1. Pb4S3Se in Cmmm, substitutional P impurity at the S site (site 3 of 3), 1 of 12 replaced: r²SCAN substitution energy 2.00 eV
2. MgZn5S4Se2 in Cm, substitutional In impurity at the Zn site (site 4 of 5), 1 of 10 replaced: PBEsol substitution energy 1.66 eV
3. Zr3NbC2N2 in R-3m, substitutional W impurity at the Nb site, 1 of 4 replaced: PET-OMAD-S (machine-learned potential) substitution energy 1.39 eV
4. SiC in C2, substitutional Ga impurity at the Si site (site 2 of 3), 1 of 15 replaced: r²SCAN+D3(BJ) (remark: doubtful: it includes the strain energy of another functional's geometry) substitution energy -0.55 eV
5. Cu3AsSe4 in I-42m, B substituting for Cu (site 1 of 2), 1 in 12: BEEF-vdW (remark: doubtful: it includes the strain energy of another functional's geometry) substitution energy 0.62 eV
6. AgAuS2 in P-1, Cu substituting for Ag, 1 in 9: r²SCAN substitution energy 0.05 eV
7. Pt4Zn3Ga in C2/m, substitutional Al impurity at the Ga site, 1 of 4 replaced: r²SCAN+D3(BJ) substitution energy -0.94 eV
8. Cs3RbHg2Sn2 in Pm, K substituting for Rb, 1 in 4: HSE06 substitution energy 0.02 eV
9. Sr2Rh5Ge4 in Fmmm, substitutional Sb impurity at the Ge site, 1 of 12 replaced: PBEsol substitution energy 0.26 eV
10. RhAl3 in P63/mmc, Ni substituting for Al (3-fold site), 1 in 24: PBEsol (remark: doubtful) substitution energy 0.07 eV
11. Cd8SSe7 in P3m1, In substituting for Cd (site 7 of 8), 1 in 24: PET-OMat-S (machine-learned potential) substitution energy 0.46 eV
12. Chevrel-phase Mo3Se4, substitutional Ag impurity at the Mo site, 1 of 12 replaced: PET-OMat-S (machine-learned potential) substitution energy 1.94 eV
13. ZnTe in F-43m, W substituting for Zn, 1 in 16: vdW-DF-cx (remark: doubtful: it includes the strain energy of another functional's geometry) substitution energy 4.84 eV
14. Ti3NiS6 in P-31c, substitutional Co impurity at the Ni site, 1 of 4 replaced: r²SCAN substitution energy 0.23 eV
15. Mg6IrZn in I4/mmm, substitutional Sn impurity at the Zn site, 1 of 9 replaced: r²SCAN (remark: doubtful) substitution energy 0.65 eV
16. Ti3VC3 in Cmcm, substitutional Hf impurity at the Ti site (site 2 of 2), 1 of 12 replaced: PBEsol substitution energy 0.18 eV